Simulation summary

ordered ZnGa<sub>1.25</sub>Al<sub>0.75</sub>O<sub>4</sub> (space group R3m)
functional: AMSET (on r2SCAN's bands)
electron drift mobility in the photodiode: 258.0 cm² V⁻¹ s⁻¹
hole mobility in the photodiode: 6.0 cm² V⁻¹ s⁻¹

Zn<sub>2</sub>Cd<sub>2</sub>BaSe<sub>4</sub>S (space group P-4m2), wavelength: 355, thickness: 2000, diameter: 80, bias: 5, gap: HSE06, bands: semilocal
functional: AMSET (on r2SCAN's bands)
electron drift mobility in the photodiode: 81.4 cm² V⁻¹ s⁻¹
hole mobility in the photodiode: 6.9 cm² V⁻¹ s⁻¹

Mo<sub>2</sub>ZrO<sub>8</sub> (space group C2/m), wavelength: 213, thickness: 1000, diameter: 30, bias: 2, gap: HSE06, bands: semilocal
functional: AMSET (on r2SCAN's bands)
electron drift mobility in the photodiode: 13.6 cm² V⁻¹ s⁻¹
hole mobility in the photodiode: 2.9 cm² V⁻¹ s⁻¹

Mg<sub>2</sub>TlSbO<sub>6</sub> (space group R3), wavelength: 266, thickness: 1000, diameter: 30, bias: 2, gap: HSE06, bands: semilocal
functional: AMSET (on r2SCAN's bands)
electron drift mobility in the photodiode: 118.3 cm² V⁻¹ s⁻¹
hole mobility in the photodiode: 3.5 cm² V⁻¹ s⁻¹

Al<sub>2</sub>CTe (space group Pna2<sub>1</sub>), wavelength: 405, thickness: 400, diameter: 20, bias: 0.8, gap: HSE06, bands: semilocal
functional: AMSET (on r2SCAN's bands)
electron drift mobility in the photodiode: 248.0 cm² V⁻¹ s⁻¹
hole mobility in the photodiode: 40.9 cm² V⁻¹ s⁻¹

ordered Ba<sub>1.875</sub>Sr<sub>0.125</sub>BiAlO<sub>6</sub> (space group F-43m), wavelength: 580, thickness: 500, diameter: 5, bias: 0, gap: HSE06, bands: semilocal
functional: AMSET (on r2SCAN's bands)
electron drift mobility in the photodiode: 391.6 cm² V⁻¹ s⁻¹
hole mobility in the photodiode: 10.1 cm² V⁻¹ s⁻¹

Na3Bi4O4Cl7 (space group I4/mmm), wavelength: 248, thickness: 2000, diameter: 80, bias: 5, gap: HSE06, bands: semilocal
functional: AMSET (on r2SCAN's bands)
electron drift mobility in the photodiode: 12.9 cm² V⁻¹ s⁻¹
hole mobility in the photodiode: 0.9 cm² V⁻¹ s⁻¹

IrBeSbS<sub>2</sub> (space group Pca2<sub>1</sub>), wavelength: 430, thickness: 500, diameter: 20, bias: 1.2, gap: HSE06, bands: semilocal
functional: AMSET (on r2SCAN's bands)
electron drift mobility in the photodiode: 107.0 cm² V⁻¹ s⁻¹
hole mobility in the photodiode: 66.0 cm² V⁻¹ s⁻¹

Sn<sub>3</sub>S<sub>4</sub> (space group C2/m)
functional: AMSET (on HSE06's bands)
electron drift mobility in the photodiode: 178.0 cm² V⁻¹ s⁻¹
hole mobility in the photodiode: 75.8 cm² V⁻¹ s⁻¹

Sn<sub>6</sub>ZnMg<sub>5</sub>Sb<sub>12</sub> (space group P1)
functional: AMSET (on HSE06's bands)
electron drift mobility in the photodiode: 6876.5 cm² V⁻¹ s⁻¹
hole mobility in the photodiode: 373.9 cm² V⁻¹ s⁻¹

orthorhombic perovskite GaLaO<sub>3</sub>, wavelength: 193, thickness: 2000, diameter: 80, bias: 5, gap: HSE06, bands: semilocal, shift: 0.55
functional: AMSET (on r2SCAN's bands)
remark: with an input set by hand
electron drift mobility in the photodiode: 69.3 cm² V⁻¹ s⁻¹
hole mobility in the photodiode: 6.7 cm² V⁻¹ s⁻¹

PtPdP<sub>4</sub> (space group P2<sub>1</sub>/c), wavelength: 630, thickness: 600, diameter: 10, bias: 0.5, gap: HSE06, bands: semilocal
functional: AMSET (on r2SCAN's bands)
electron drift mobility in the photodiode: 4687.1 cm² V⁻¹ s⁻¹
hole mobility in the photodiode: 2139.7 cm² V⁻¹ s⁻¹

In<sub>2</sub>MgTe<sub>4</sub> (space group I-4), wavelength: 430, thickness: 400, diameter: 20, bias: 0.8, gap: G0W0, bands: semilocal
functional: AMSET (on r2SCAN's bands)
electron drift mobility in the photodiode: 241.6 cm² V⁻¹ s⁻¹
hole mobility in the photodiode: 38.1 cm² V⁻¹ s⁻¹

Cd<sub>2</sub>MgS<sub>3</sub> (space group Cmc2<sub>1</sub>)
functional: AMSET (on r2SCAN's bands)
electron drift mobility in the photodiode: 148.6 cm² V⁻¹ s⁻¹
hole mobility in the photodiode: 7.8 cm² V⁻¹ s⁻¹

BaGe2PN5 (space group P212121), wavelength: 248, thickness: 2000, diameter: 50, bias: 3, gap: HSE06, bands: semilocal
functional: AMSET (on r2SCAN's bands)
electron drift mobility in the photodiode: 92.1 cm² V⁻¹ s⁻¹
hole mobility in the photodiode: 10.3 cm² V⁻¹ s⁻¹

SbAsSe<sub>2</sub>S (space group P2<sub>1</sub>/c), wavelength: 430, thickness: 500, diameter: 20, bias: 1.2, gap: HSE06, bands: semilocal
functional: AMSET (on r2SCAN's bands)
electron drift mobility in the photodiode: 17.3 cm² V⁻¹ s⁻¹
hole mobility in the photodiode: 42.5 cm² V⁻¹ s⁻¹

Pd<sub>2</sub>P<sub>3</sub>S (space group C2/c), wavelength: 630, thickness: 600, diameter: 10, bias: 0.5, gap: HSE06, bands: semilocal
functional: AMSET (on r2SCAN's bands)
electron drift mobility in the photodiode: 299.1 cm² V⁻¹ s⁻¹
hole mobility in the photodiode: 62.2 cm² V⁻¹ s⁻¹

CdZnAl4O8 (space group F-43m), wavelength: 213, thickness: 1000, diameter: 30, bias: 2, gap: HSE06, bands: semilocal
functional: AMSET (on r2SCAN's bands)
electron drift mobility in the photodiode: 206.9 cm² V⁻¹ s⁻¹
hole mobility in the photodiode: 14.7 cm² V⁻¹ s⁻¹

GaGeAsSe (space group P63mc), wavelength: 580, thickness: 500, diameter: 5, bias: 0, gap: HSE06, bands: semilocal
functional: AMSET (on r2SCAN's bands)
electron drift mobility in the photodiode: 425.0 cm² V⁻¹ s⁻¹
hole mobility in the photodiode: 260.6 cm² V⁻¹ s⁻¹

ZnIrSbSeS (space group Pca21), wavelength: 430, thickness: 500, diameter: 20, bias: 1.2, gap: HSE06, bands: semilocal
functional: AMSET (on r2SCAN's bands)
electron drift mobility in the photodiode: 19.8 cm² V⁻¹ s⁻¹
hole mobility in the photodiode: 13.1 cm² V⁻¹ s⁻¹

Al<sub>4</sub>Y<sub>2</sub>Ba<sub>6</sub>O<sub>15</sub> (space group P2/c)
functional: AMSET (on r2SCAN's bands)
electron drift mobility in the photodiode: 18.7 cm² V⁻¹ s⁻¹
hole mobility in the photodiode: 1.6 cm² V⁻¹ s⁻¹

KZnInAs2 (space group Pnma), wavelength: 940, thickness: 600, diameter: 5, bias: 1.2, gap: HSE06, bands: hse06
functional: AMSET (on HSE06's bands)
electron drift mobility in the photodiode: 1132.1 cm² V⁻¹ s⁻¹
hole mobility in the photodiode: 110.8 cm² V⁻¹ s⁻¹

SnZnLa<sub>2</sub>O<sub>6</sub> (space group P2<sub>1</sub>/c), wavelength: 193, thickness: 2000, diameter: 50, bias: 3, gap: HSE06, bands: semilocal
functional: AMSET (on r2SCAN's bands)
electron drift mobility in the photodiode: 50.0 cm² V⁻¹ s⁻¹
hole mobility in the photodiode: 9.6 cm² V⁻¹ s⁻¹

GaNdSrGeO<sub>6</sub> (space group P-1), wavelength: 248, thickness: 2000, diameter: 50, bias: 3, gap: G0W0, bands: semilocal
functional: AMSET (on r2SCAN's bands)
electron drift mobility in the photodiode: 114.3 cm² V⁻¹ s⁻¹
hole mobility in the photodiode: 9.9 cm² V⁻¹ s⁻¹

Sr2Ga2O5 (space group Ima2), wavelength: 248, thickness: 2000, diameter: 80, bias: 5, gap: HSE06, bands: semilocal
functional: AMSET (on r2SCAN's bands)
electron drift mobility in the photodiode: 86.2 cm² V⁻¹ s⁻¹
hole mobility in the photodiode: 8.3 cm² V⁻¹ s⁻¹

Lu4Ga2O9 (space group P21/c), wavelength: 213, thickness: 1200, diameter: 40, bias: 3, gap: HSE06, bands: semilocal
functional: AMSET (on r2SCAN's bands)
electron drift mobility in the photodiode: 51.6 cm² V⁻¹ s⁻¹
hole mobility in the photodiode: 3.2 cm² V⁻¹ s⁻¹

AlGaHgGeAs<sub>4</sub> (space group I-4), wavelength: 940, thickness: 600, diameter: 5, bias: 1.2, gap: HSE06, bands: hse06
functional: AMSET (on HSE06's bands)
electron drift mobility in the photodiode: 4461.6 cm² V⁻¹ s⁻¹
hole mobility in the photodiode: 221.5 cm² V⁻¹ s⁻¹

CdGeSe<sub>3</sub> (space group C222<sub>1</sub>), wavelength: 470, thickness: 500, diameter: 20, bias: 1.2, gap: HSE06, bands: semilocal
functional: AMSET (on r2SCAN's bands)
electron drift mobility in the photodiode: 134.4 cm² V⁻¹ s⁻¹
hole mobility in the photodiode: 7.3 cm² V⁻¹ s⁻¹

Cd<sub>2</sub>Hg<sub>13</sub>As<sub>8</sub>Cl<sub>12</sub> (space group P2<sub>1</sub>/c)
functional: AMSET (on r2SCAN's bands)
electron drift mobility in the photodiode: 8.1 cm² V⁻¹ s⁻¹
hole mobility in the photodiode: 4.9 cm² V⁻¹ s⁻¹

GaCdAsS (space group R3m), wavelength: 530, thickness: 600, diameter: 10, bias: 0.5, gap: HSE06, bands: semilocal, electron mobility: 1200, hole mobility: 31
functional: a device simulation on DFT inputs
remark: with an input set by hand
electron drift mobility in the photodiode: 1200.0 cm² V⁻¹ s⁻¹
hole mobility in the photodiode: 31.0 cm² V⁻¹ s⁻¹

Bi<sub>2</sub>PbS<sub>4</sub> (space group R-3m), wavelength: 940, thickness: 800, diameter: 10, bias: 2.8, gap: HSE06, bands: hse06
functional: AMSET (on HSE06's bands)
electron drift mobility in the photodiode: 130.5 cm² V⁻¹ s⁻¹
hole mobility in the photodiode: 39.2 cm² V⁻¹ s⁻¹